## amorphous SiO2 of low density, one CH4 molecule, at one cell's lowest site, centred 3.45 Å from the nearest atom of the undisturbed glass, closest contact H to O 2.93 Å, at rest
r2SCAN+rVV10 results
remark: the glass is a bond-switching model
harmonic wavenumber of the guest with the glass held still (7th highest mode): 1310 cm-1
harmonic wavenumber of the guest with the glass held still (8th highest mode): 1310 cm-1
harmonic wavenumber of the guest with the glass held still (9th highest mode): 1300 cm-1
harmonic wavenumber of the guest with the glass held still (10th highest mode): 140 cm-1
harmonic wavenumber of the guest with the glass held still (11th highest mode): 90 cm-1

## Si₂₇C₁₈O₄₅H₅₄ model of porous organosilicate glass (SiCOH) with two methyls for every three silicon atoms, one Kr atom, transition state with closest guest–host pair Kr···H at 2.87 Å, in one cell's bottleneck centred 2.64 Å from the nearest atom of the glass without the guest
r2SCAN+rVV10 results
remark: the glass is a bond-switching model; a lower path may be missing; the top is approximate, as no saddle converged
harmonic wavenumber of the guest with the glass held still (highest mode): 50 cm-1
harmonic wavenumber of the guest with the glass held still (2nd highest mode): 40 cm-1